First-principles data

| formula | symmetry | case | functional | C_Q(¹¹B) [MHz] | Voronoi spin population of the atom [electrons] |
|---|---|---|---|---|---|
| BN | F-43m | Fe on B's site, charge 0, spin 5/2, about Td symmetry, nucleus: B with 4 N at 1.55 to 1.57 Å, 4.44 Å from the atom with the most spin, mean of 12 alike | hybrid DFT (HSE06) | -0.10 | 0.000 |